Q: What does PBEsol give for trigonal ordered ZnS0.5Se0.5 in P3m1 (+3% uniaxial deformation along [11-20], cell otherwise fixed)?
A: The hole effective mass (harmonic mean over directions) is 0.351 m_e, the strain-induced change in total energy is 5.987 meV/atom and the tension-positive uniaxial stress is 3.223 GPa.

Task: estimate the r²SCAN+D4 result for rhombohedral BiAl4As2Sb in R3m.
Answer: hole effective mass (harmonic mean over directions) 0.176 m_e

Task: estimate the r2SCAN result for chalcopyrite ZnSiAs2 in I-42d.
Answer: hole effective mass (harmonic mean over directions) 0.181 m_e and melting temperature Tm 1355 K
Measurements on it find a melting point of 1311 K (chalcopyrite).

Task: estimate the r2SCAN result for Mo3WS8 in Imm2 (+1% uniaxial strain along [100]).
Answer: hole effective mass (harmonic mean over directions) 0.651 m_e

Q: What does r2SCAN give for tetragonal K4HF3 in P4/mmm?
A: The hole effective mass (harmonic mean over directions) is 1.625 m_e.

Task: estimate the vdW-DF-cx result for tetragonal potassium sodium chloride K2NaCl3 in I4/mmm.
Answer: hole effective mass (harmonic mean over directions) 1.905 m_e

Q: What does LDA give for hexagonal ordered W0.25Mo0.75Te2 in P-6m2 (remark: doubtful)?
A: The hole effective mass (harmonic mean over directions) is 1.565 m_e.

Q: What does PBE give for tetragonal barium aluminum titanium oxide BaAl2TiO6 in P4/mmm?
A: The hole effective mass (harmonic mean over directions) is 1.738 m_e.

Task: estimate the PBE result for Cd3BeS3Se in P3m1.
Answer: hole effective mass (harmonic mean over directions) 0.423 m_e

Q: What does vdW-DF2 give for rhombohedral ordered Mg0.6Zn0.4O in R-3m (remark: doubtful)?
A: The hole effective mass (harmonic mean over directions) is 1.310 m_e.

Task: estimate the optB86b-vdW result for Ge2N2O in Cc (-0.5% uniaxial strain along [010]).
Answer: hole effective mass (harmonic mean over directions) 1.905 m_e

Q: What does PBEsol+D3(BJ) give for trigonal ordered InSe0.75S0.25 in P3m1?
A: The hole effective mass (harmonic mean over directions) is 0.134 m_e.

Q: What does WC give for RbAgO in I4/mmm (-1.5% biaxial strain in the (100) plane) (remark: doubtful)?
A: The hole effective mass (harmonic mean over directions) is 3.590 m_e.

Q: What does PBEsol give for CdSiAs2 in I-42d (on the lattice of ZnSiAs2)?
A: The hole effective mass (harmonic mean over directions) is 0.184 m_e.

Task: estimate the PBE result for monoclinic Si2GeO6 in C2 (biaxially strained by -3% in the (001) plane) (remark: doubtful).
Answer: hole effective mass (harmonic mean over directions) 2.598 m_e

Task: estimate the r2SCAN result for cubic ordered Ge0.5Sn2.5N4 in F-43m (-1.5% [001] uniaxial strain) (remark: doubtful).
Answer: hole effective mass (harmonic mean over directions) 0.772 m_e

Q: What does GLLB-SC give for hexagonal GaInO3 in P6_3/mmc (-4.5% (11-20) biaxial strain, out-of-plane dimension fixed) (remark: doubtful)?
A: The hole effective mass (harmonic mean over directions) is 1.682 m_e.

Task: estimate the r2SCAN result for AlB3N3P in Pmm2 (remark: doubtful).
Answer: hole effective mass (harmonic mean over directions) 0.440 m_e

Q: What does PBE give for tetragonal ordered Hf0.25Ti0.25Zr0.5O2 in P-42m (+1.5% [001] uniaxial strain) (remark: doubtful)?
A: The hole effective mass (harmonic mean over directions) is 2.671 m_e.

Q: What does RPBE give for γ-TaNO (remark: doubtful)?
A: The hole effective mass (harmonic mean over directions) is 1.131 m_e.

Task: estimate the PBEsol result for rhombohedral Sr2SeSO2 in R3m.
Answer: hole effective mass (harmonic mean over directions) 0.899 m_e

Task: estimate the PBEsol result for monoclinic ordered Mg0.5Zn0.5O in C2/m (remark: doubtful: it relaxed to a cell whose proportions differ from the given one's by over 8%).
Answer: hole effective mass (harmonic mean over directions) 1.063 m_e

Q: What does PBE give for 2H-ScCuO2 (biaxially strained by -1% in the (0001) plane) (remark: doubtful)?
A: The hole effective mass (harmonic mean over directions) is 1.960 m_e.

Task: estimate the BLYP result for CdZn4O5 in R3m.
Answer: hole effective mass (harmonic mean over directions) 0.371 m_e

Q: What does r2SCAN give for orthorhombic potassium rubidium sulfide K5RbS6 in Amm2?
A: The hole effective mass (harmonic mean over directions) is 2.135 m_e.

Q: What does WC give for Rb2O6BrCl in Cm?
A: The hole effective mass (harmonic mean over directions) is 2.288 m_e.

Task: estimate the LDA result for rhombohedral potassium indium tantalum chloride K4InTaCl12 in R-3m (remark: doubtful).
Answer: hole effective mass (harmonic mean over directions) 2.072 m_e

Task: estimate the PBE result for trigonal SnSi5C6 in P3m1 (at a pressure of 1.5 GPa).
Answer: hole effective mass (harmonic mean over directions) 0.570 m_e

Q: What does PBEsol give for Ba2HfZrO6 in P4/mmm (at 4.5 GPa) (remark: doubtful)?
A: The hole effective mass (harmonic mean over directions) is 1.188 m_e.

Q: What does LDA give for In3AlO6 in Cm (remark: doubtful)?
A: The hole effective mass (harmonic mean over directions) is 0.977 m_e.

Task: estimate the revPBE result for orthorhombic lead tin titanium oxide Pb3SnTi2O9 in Cmmm (remark: doubtful).
Answer: hole effective mass (harmonic mean over directions) 0.555 m_e

Task: estimate the PBE+D3(BJ) result for monoclinic ordered In0.75Ga0.25Te0.25Se0.75 in Pm (biaxially strained by -0.75% in the (001) plane) (remark: doubtful: the gap is so narrow that the bands may be inverted).
Answer: hole effective mass (harmonic mean over directions) 0.102 m_e